First-principles data

r²SCAN predicts that an O atom (bonded to 4 Zn; 2.70 Å from the defect) at an O vacancy holding two H (charge +2; as one H on metal and a hydroxyl; the missing O was bonded to 1 Ga and 3 Zn; nearest metals Ga at 1.9 Å, Zn at 1.9 Å, Zn at 2.1 Å, Zn at 2.8 Å and Zn at 3.3 Å) in amorphous GaZnO_x (Ga/Zn = 1/2) (remark: such values missed their lab check; a learned potential made the glass) has a ¹⁷O QCC (C_Q) of 3.48 MHz and an asymmetry η_Q of the quadrupole coupling tensor of 0.52.

HSE06 on r2SCAN geometries gives an O atom (bonded to 2 In and 1 Ga; 3.87 Å from the defect) at an O vacancy (charge +2; the missing O was bonded to 4 In; nearest metals In at 2.2 Å, In at 2.2 Å, In at 2.7 Å, In at 3.4 Å and In at 3.7 Å) in amorphous multicomponent oxide with In, Ga and Zn cations in a mole ratio of 4:1:1 (remark: such values missed their lab check; a learned potential made the glass; includes a lasting rearrangement of the glass) a ¹⁷O QCC (C_Q) of 4.32 MHz.

HSE06 on r2SCAN geometries predicts that an O atom (bonded to 2 In and 1 Zn; 3.03 Å from the defect) at an O vacancy holding two H (charge +2; as one H on metal and a hydroxyl; the missing O was bonded to 1 In and 2 Zn; nearest metals Zn at 1.9 Å, In at 2.2 Å, Zn at 2.4 Å, In at 3.1 Å and Zn at 3.6 Å) in amorphous multicomponent oxide with In, Ga and Zn cations in a mole ratio of 2:1:3 (remark: such values missed their lab check; a learned potential made the glass) has a ¹⁷O QCC (C_Q) of 6.11 MHz.

LAK on r2SCAN geometries gives an O atom (bonded to 2 In and 1 Ga; 3.76 Å from the defect) at an O vacancy holding one H (charge -1; as H on metal; the missing O was bonded to 2 In and 1 Ga; nearest metals In at 1.9 Å, Ga at 1.9 Å, In at 2.1 Å, Zn at 3.9 Å and Zn at 3.9 Å) in amorphous InGaZnO4 of low density (5.53 g/cm³) (remark: such values missed their lab check; a learned potential made the glass; metals trap two of the electrons, and in HSE06 such forms are almost never as stable as charge +1) a ¹⁷O QCC (C_Q) of 4.62 MHz.

HSE06 on r2SCAN geometries predicts that an O atom (bonded to 3 In; 2.84 Å from the defect) at an O vacancy holding two H (charge 0; as two H on metals; the missing O was bonded to 3 In and 1 Zn; nearest metals In at 2.1 Å, In at 2.2 Å, Zn at 2.3 Å, In at 3.1 Å and In at 3.2 Å) in amorphous multicomponent oxide with In, Ga and Zn cations in a mole ratio of 10:1:1 (remark: such values missed their lab check; a learned potential made the glass) has a ¹⁷O QCC (C_Q) of 5.05 MHz.

r2SCAN with semicore states gives an O atom (bonded to 2 In and 1 Ga at 1.84 to 2.10 Å) in amorphous InGaO_x (In/Ga = 3/1) (defect-free, quenched sample 2) (remark: such values missed their lab check; a learned potential made the glass) a ¹⁷O QCC (C_Q) of 5.27 MHz.

r2SCAN with semicore states predicts that an O atom (bonded to 1 In and 3 Zn at 1.96 to 2.34 Å) in amorphous multicomponent oxide with In, Ga and Zn cations in a mole ratio of 5:1:6 (defect-free, quenched sample 3) (remark: such values missed their lab check; a learned potential made the glass) has a ¹⁷O QCC (C_Q) of -1.96 MHz.

r2SCAN with semicore states gives an O atom (bonded to 2 Ga and 1 Zn at 1.81 to 2.02 Å) in amorphous GaZnO_x (Ga/Zn = 1/1) (defect-free, quenched sample 1) (remark: such values missed their lab check; a learned potential made the glass) a ¹⁷O QCC (C_Q) of 4.99 MHz.

HSE06 on r2SCAN geometries gives an O atom (bonded to 3 Ga at 1.81 to 2.07 Å) in amorphous InGaO_x (In/Ga = 1/5) (defect-free, quenched sample 1) (remark: such values missed their lab check; a learned potential made the glass) a ¹⁷O QCC (C_Q) of 6.44 MHz.

r²SCAN gives an O atom (bonded to 2 In and 1 Zn; to 2 In and 2 Zn without the defect; 3.56 Å from the defect) at an O vacancy holding two H (charge +2; as one H on metal and a hydroxyl; the missing O was bonded to 3 In and 1 Zn; nearest metals In at 2.0 Å, Zn at 2.1 Å, In at 2.3 Å, In at 2.7 Å and Ga at 3.1 Å) in amorphous multicomponent oxide with In, Ga and Zn cations in a mole ratio of 4:2:3 (remark: such values missed their lab check; a learned potential made the glass) a ¹⁷O QCC (C_Q) of 5.85 MHz and an asymmetry η_Q of the quadrupole coupling tensor of 0.34.

LAK on r2SCAN geometries gives an O atom (bonded to 1 In and 2 Ga; to 1 In, 2 Ga and 1 Zn without the defect; 2.67 Å from the defect) at an O vacancy (charge +2; the missing O was bonded to 3 In and 1 Zn; nearest metals In at 2.3 Å, In at 2.3 Å, Zn at 2.6 Å, In at 2.6 Å and In at 3.7 Å) in amorphous multicomponent oxide with In, Ga and Zn cations in a mole ratio of 5:1:3 (remark: such values missed their lab check; a learned potential made the glass) a ¹⁷O QCC (C_Q) of 4.20 MHz.

HSE06 on r2SCAN geometries gives an O atom (bonded to 2 Ga and 1 Zn; 3.49 Å from the defect) at interstitial H (charge -1; as a hydroxyl; nearest metals Ga at 2.4 Å, Zn at 2.6 Å, In at 2.8 Å, In at 2.9 Å and Ga at 3.2 Å) in amorphous In-Ga-Zn oxide (In:Ga:Zn = 1:4:1) (remark: such values missed their lab check; a learned potential made the glass; metals trap two of the electrons, and in HSE06 such forms are almost never as stable as charge +1) a ¹⁷O QCC (C_Q) of 6.53 MHz.

r²SCAN gives an O atom (bonded to 2 Ga and 1 Zn; 3.07 Å from the defect) at an O vacancy (charge 0; the missing O was bonded to 2 Ga and 1 Zn; nearest metals Ga at 1.5 Å, Ga at 1.8 Å, Zn at 2.7 Å, Ga at 3.4 Å and Zn at 3.5 Å) in amorphous In-Ga-Zn oxide (In:Ga:Zn = 1:3:2) (remark: such values missed their lab check; a learned potential made the glass) a ¹⁷O QCC (C_Q) of -2.81 MHz and an asymmetry η_Q of the quadrupole coupling tensor of 0.79.

HSE06 on r2SCAN geometries predicts that an O atom (bonded to 3 In and 1 Ga; 3.86 Å from the defect) at interstitial H (charge -1; as a hydroxyl; nearest metals Zn at 2.3 Å, Zn at 2.4 Å, Ga at 2.5 Å, In at 2.7 Å and In at 3.0 Å) in amorphous multicomponent oxide with In, Ga and Zn cations in a mole ratio of 1:2:1 (remark: such values missed their lab check; a learned potential made the glass; metals trap two of the electrons, and in HSE06 such forms are almost never as stable as charge +1) has a ¹⁷O QCC (C_Q) of 2.19 MHz.

LAK on r2SCAN geometries gives an O atom (neighbours Ga at 1.85 Å (which has 4 O), Ga at 1.98 Å (5 O), In at 2.13 Å (5 O); 3.13 Å from the defect) at an O vacancy (charge 0; the missing O was bonded to 4 In; nearest metals In at 1.9 Å, In at 2.1 Å, In at 2.2 Å, Ga at 3.3 Å and In at 3.6 Å) in amorphous InGaO_x (In/Ga = 1/2) (remark: such values missed their lab check; a learned potential made the glass) a ¹⁷O QCC (C_Q) of 3.22 MHz and an asymmetry η_Q of the quadrupole coupling tensor of 0.28.

LAK on r2SCAN geometries gives an O atom (bonded to 3 In at 2.08 to 2.10 Å) in amorphous In2O3 (defect-free, quenched sample 4) (remark: such values missed their lab check; a learned potential made the glass) a ¹⁷O QCC (C_Q) of 4.02 MHz.